Simulation summary

Formula, Space group, Method, ε_elec from r2SCAN, expt.
zinc-blende GaP, F-43m, r²SCAN, 9.37, electronic permittivity 9.036 (zincblende)
Cs2Li2ZrS4, C222, r²SCAN, 3.62, -
Cd₂SSe, P3m1, r²SCAN, 5.90, -
LaS₃Sb, P2₁/c, r²SCAN, 7.05, -
calcium wolframate, P2/c, r²SCAN, 3.91, "CaWO4 (scheelite, I41/a): electronic permittivity 3.65 (in the basal plane)"
AgIn₃P₂Se₂, P-4m2, r²SCAN, 9.09, -
In₂₆P₂₇Tl, F-43m, r²SCAN, 9.84, -
Ba₁₆S₃₂SiSn₇, P1, r²SCAN, 4.92, -
CdAlSbTe, R3m, r²SCAN, 8.96, -
anatase-type tantalum oxide nitride, -, r²SCAN, 6.69, -
HgSSe₄Zn₄, Imm2, r²SCAN, 6.92, -
BaF₈In₂, C2/m, r²SCAN, 2.60, -
zinc-blende GaAs, F-43m, r²SCAN, 11.67, electronic permittivity 10.9 (300 K)
Ga₂GeNa₂S₆, Fdd2, r²SCAN, 4.27, -
strontium thioaluminate, Fddd, r²SCAN, 4.25, -
alpha-Ga₄GeO₈, C2/m, r²SCAN, 3.62, -
AsFSrZn, P4/nmm, r²SCAN, 6.85, -
K₄O₁₂Zr₅, P-3m1, r²SCAN, 3.82, -
Al₃₁BiSi₁₆Te₁₆, P2, r²SCAN, 10.24, -
Sr3Nb2O8, R-3m, r²SCAN, 3.43, -
AlO₄SiTl, P2₁/c, r²SCAN, 3.19, -
Ca₃Ge₃In₂O₁₂ garnet, -, r²SCAN, 3.50, -
ClSSr, Immm, r²SCAN, 3.29, -
CoP₃Si₃, P2₁, r²SCAN, 16.31, -